Calculated properties

bilayer of α-In2Se3 (fourfold side up) on α-In2Se3 (fourfold side down) midway between AbBcA BaCcB and AbBcA CbAaC stacking, strain: +2% biaxial, stacking order: bottom → top, anions: uppercase by rev-vdW-DF2 (remark: not checked against measurements; sensitive to the choice of valence shells) => E − E(AbBcA BaCcB) 27.38 meV per unit cell, perpendicular distance between facing atomic planes of neighbouring layers 3.026 Å